Computed values

cubic In2O3, point defect Cr_In, charge +2, spin 1/2, on the In site with 6 O at a mean 2.19 Å, about C2 symmetry, nucleus: In with 6 O at 2.09 to 2.37 Å, 3.86 Å from the atom with the most spin, mean of 2 alike by DD-PBE0 on HSE06 geometries -> C_Q(¹¹⁵In) -192 MHz, integrated spin magnetization in the atom's Voronoi volume 0.001 electrons